Computed values

Crystal  Symmetry  Case  Theory  Result
Ga2ZnPt2(100) surface  P4/mbm, no. 127  13.9 Å film  r2SCAN meta-GGA  work function 4.95 eV
In2Ti4C(001) surface  I41/amd, no. 141  12.7 Å film  DFT (PBEsol)  calculated bandgap 0.00 eV
InRh2U2  P4/mbm, no. 127  Pt_Rh, 8.33% Pt  DFT (PBEsol)  cell parameter a 7.552 Å; lattice parameter c 3.486 Å; mean dopant–neighbour distance over the 9 closest atoms 2.905 Å; lattice volume change on a per-atom basis 0.490 %
Y6CSe5(010) surface  C2/m, no. 12  17.8 Å film  HSE06 hybrid DFT  density of states within about 0.2 eV of the Fermi energy 0.473 states/eV per atom